Simulation summary

DFT (r2SCAN) predicts that an O atom (bonded to 2 In, 1 Ga and 1 Zn; 3.03 Å from the defect) at an O vacancy (charge 0; the missing O was bonded to 1 In and 3 Zn; nearest metals Zn at 1.6 Å, In at 1.6 Å, Zn at 2.3 Å, Zn at 3.0 Å and Zn at 3.1 Å) in low-density a-InGaZnO4 (ρ = 4.75 g/cm³) (remark: such values missed their lab check; a learned potential made the glass; includes a lasting rearrangement of the glass) has a ¹⁷O quadrupole coupling C_Q (eQV_zz/h) of 3.62 MHz and a η_Q of 0.45.